When the 8-formula-unit SrTiO₃ perovskite supercell with 5 Hf substituted for Ti (disorder modeled by one quasirandom supercell at zero stress) is calculated with LDA (remark: not checked against measurements), the E_form from 0.375 perovskite-type SrTiO₃ and 0.625 perovskite-type SrHfO₃ is 69.9 meV per formula unit.